## MoNiAs in P-62m
r2SCAN results
remark: doubtful: the average over energy may be far from the value at the Fermi level itself, and can even change the other way
density of states within about 0.2 eV of the Fermi level: 0.778 states/eV per atom

## LaCoIrGe2 in I-4m2
r2SCAN results
density of states within about 0.2 eV of the Fermi level: 0.428 states/eV per atom
Drude plasma energy (mean over directions): 3.876 eV
Drude plasma energy (in the basal plane): 2.888 eV
Drude plasma energy (along c): 5.328 eV
resistivity times mean free path, ρλ (mean over directions): 18.21 10⁻¹⁶ Ω m²
resistivity times mean free path, ρλ (in the basal plane): 30.39 10⁻¹⁶ Ω m²

## MgLa2 in Cmcm, (001) plane strained biaxially by -1%
r2SCAN+D3(BJ) results
density of states within about 0.2 eV of the Fermi level: 1.091 states/eV per atom

## Hf2Si in I4/mcm, under uniaxial strain of -2% in the [110] direction
PBEsol results
lowest optical phonon at the zone centre (negative if imaginary): 106.5 cm⁻¹

## HfSn2Te6 in R-3, pressure: 2 GPa
LDA results
density of states within about 0.2 eV of the Fermi level: 0.718 states/eV per atom

## AgCd2GaTe4 in I-42m, (001) in-plane biaxial strain of +1%, no out-of-plane cell relaxation
HSE06 results
remark: without LO-TO splitting
highest zone-center phonon frequency: 192 cm⁻¹

## In3Ga2P3As2 in R3m
r2SCAN results
hole mass (harmonic mean over directions): 0.140 m_e
shear modulus (Hill average): 36.71 GPa
Young's modulus (Hill average): 93.38 GPa
elastic constant C11: 121.0 GPa
elastic constant C12: 41.46 GPa

## Ta2NbAu6 in R-3m
LAK results
remark: doubtful: it includes the strain energy of another functional's geometry
formation energy: 0.08 eV per atom